First-principles data

[PBEsol] rock-salt AlP: a-axis lattice constant = 5.035 Å, theoretical density = 3.016 g/cc, mean nearest-neighbour (NN) spacing = 2.517 Å, mean P–neighbor distance (6 nearest neighbors) = 2.517 Å [lab value: AlP (F-43m): density = 2.38 g/cm³ (298 K)]